Simulation summary

Formula, Case, Functional, Remark, Result
a parallel bilayer of InSe sliding from AbbA BccB to AbbA CaaC stacking, "at +4% biaxial strain, sites lettered from the bottom, anions in capitals", HSE06-D3(BJ) on r2SCAN+rVV10 geometries, not checked against measurements, "electrostatic potential step change (top − bottom, in vacuum) -62.4 mV; switchable 2D polarisation (half the magnitude of the change in vertical dipole per unit area) 0.276 pC/m"
parallel-stacked bilayer H-MoTe2 sliding from AbA BcB to AbA CaC, "bottom-up stacking notation, uppercase anions", HSE06-D3(BJ) on r2SCAN+rVV10 geometries, not checked against measurements, "electrostatic potential step change (top − bottom, in vacuum) 102.2 mV; switchable 2D polarisation (half the magnitude of the change in vertical dipole per unit area) 0.453 pC/m"
antiparallel SnS2 bilayer undergoing an interlayer translation from the AbC AcB to the AbC BaC registry, "compressive normal stress of 1 GPa across the layers, letters run bottom to top, capital letters denote anions", HSE06-D3(BJ) on r2SCAN+rVV10 geometries, not checked against measurements, "electrostatic potential step change (top − bottom, in vacuum) -23.3 mV; switchable 2D polarisation (half the magnitude of the change in vertical dipole per unit area) 0.103 pC/m"
bilayer of α-In2Se3-type Ga2Se3 (fourfold side down) sliding from AbBcA BcCaB to AbBcA CaAbC stacking, "bottom-up stacking notation, uppercase anions", LDA, "not checked against measurements; rough, as the gap is nearly or fully closed", "electrostatic potential step change (top − bottom, in vacuum) 15.4 mV; switchable 2D polarisation (half the magnitude of the change in vertical dipole per unit area) 0.068 pC/m; peak interlayer shear stress (out of AbBcA BcCaB stacking) 395 MPa"
bilayer of MoSSe (S-Mo-Se from the bottom) sliding from AbA BcB to AbA CaC stacking, "bottom-up stacking notation, uppercase anions", HSE06-D3(BJ) on r2SCAN+rVV10 geometries, not checked against measurements, "electrostatic potential step change (top − bottom, in vacuum) 100.5 mV; switchable 2D polarisation (half the magnitude of the change in vertical dipole per unit area) 0.445 pC/m"
"PtSe2 on SnS2 (antiparallel heterobilayer, AbC AcB → AbC BaC sliding)", "registry given bottom first, anions in caps, strained to a shared lattice constant a", LDA, "not checked against measurements; rough, as the gap is nearly or fully closed", "electrostatic potential step change (top − bottom, in vacuum) -300.1 mV; switchable 2D polarisation (half the magnitude of the change in vertical dipole per unit area) 1.328 pC/m; sliding barrier (out of AbC AcB stacking) 29.96 meV per unit cell; sliding barrier per area (out of AbC AcB stacking) 2.598 meV/Å²; sliding barrier (out of AbC BaC stacking) 14.70 meV per unit cell; peak interlayer shear stress (out of AbC AcB stacking) 518 MPa"
a parallel bilayer of MoS2 sliding from AbA BcB to AbA CaC stacking, "at +4% biaxial strain, sites lettered from the bottom, anions in capitals", HSE06-D3(BJ) on r2SCAN+rVV10 geometries, not checked against measurements, "electrostatic potential step change (top − bottom, in vacuum) 121.8 mV; switchable 2D polarisation (half the magnitude of the change in vertical dipole per unit area) 0.539 pC/m"
bilayer of WSSe (S-W-Se from the bottom) on WSe2 sliding from AbA BcB to AbA CaC stacking, "registry given bottom first, anions in caps, strained to a shared lattice constant a", HSE06-D3(BJ) on r2SCAN+rVV10 geometries, not checked against measurements, "electrostatic potential step change (top − bottom, in vacuum) 103.8 mV; switchable 2D polarisation (half the magnitude of the change in vertical dipole per unit area) 0.460 pC/m"
bilayer of α-In2Se3-type Ga2S3 (fourfold side up) on α-In2Se3-type Ga2S3 (fourfold side down) sliding from AbBcA BaCcB to AbBcA CbAaC stacking, "bottom-up stacking notation, uppercase anions", HSE06-D3(BJ) on r2SCAN+rVV10 geometries, not checked against measurements, "electrostatic potential step change (top − bottom, in vacuum) -29.9 mV; switchable 2D polarisation (half the magnitude of the change in vertical dipole per unit area) 0.132 pC/m"